{"compound": "Mo at the Rh Σ11 (113) symmetric tilt GB with [11̄0] tilt axis (fcc)", "system": "substituted for Rh where the boundary is most open, one solute atom per 0.84 nm² of grain boundary", "method": "r2SCAN", "remark": "this method missed its lab check", "segregation energy ΔE_seg from a bulk Rh substitutional site (negative if bound) [eV]": 0.11}